CoNi8 (No. 139) | GGA-PBEsol | density of states within about 0.2 eV of the Fermi energy 1.363 states/eV per atom | spin polarization near E_F -75.92 % | maximum local spin moment 1.806 Bohr magnetons
La2Au3Al4Ge (P-4m2), -1% uniaxial strain along [100] | GGA-PBEsol | density of states within about 0.2 eV of the Fermi energy 0.382 states/eV per atom | energy difference ΔE with respect to the unstrained lattice 0.585 meV per atom | σ (uniaxial, tension positive) -0.975 GPa